Computed values

compound & space group & theory & formation energy [eV per atom] \\
\hline
PtSbSe & #198 & PBEsol & -0.45 \\
Ba2CdPb7 & P-4m2 & mBEEF & -0.39 \\